Simulation summary

CsNa2I3 (P-3m1)
functional: HSE06
min. optical phonon freq. at Γ (imag. as negative): 34.50 1/cm

Al1 Ni1 P1 (P4/nmm, No. 129)
functional: HSE06
enthalpy of formation: -0.53 eV/atom

ordered RbAgSe0.5Te0.5 (P-6m2, No. 187)
functional: AM05
remark: without LO-TO splitting
highest Γ-point phonon frequency: 165 1/cm

C5 Ge1 Si5 Sn1 (P3m1, No. 156)
functional: GFN1-xTB (tight binding)
min. optical phonon freq. at Γ (imag. as negative): 67.84 1/cm